LDA gives a neutral vacant O site (next to 1 Sc and 3 Zn) in InScZnO$_4$ (R3m) (28 atoms per supercell, pure elements as reference) a formation energy E$_f$ of 5.13 eV.
r2SCAN predicts that a neutral Cu vacancy in PtCuAl4 (I422) (24-atom cell, from the pure elements) (remark: doubtful: it includes the strain energy of another functional's geometry) has a formation energy E$_f$ of 1.02 eV.